Calculated properties

Pt₅InSi (P4/mmm, no. 123) by r²SCAN (remark: metallic, and in good metals electrons carry most of the heat) → electronic contribution to the thermal conductivity at room temperature (Wiedemann–Franz law) 47 W m-1 K-1, K/G 2.96, longitudinal wave velocity 4.39 km/s, transverse elastic wave velocity v_t 2.12 km/s, average elastic wave velocity v_m 2.38 km/s, θ_Debye 282 K, minimum lattice thermal conductivity 0.76 W m-1 K-1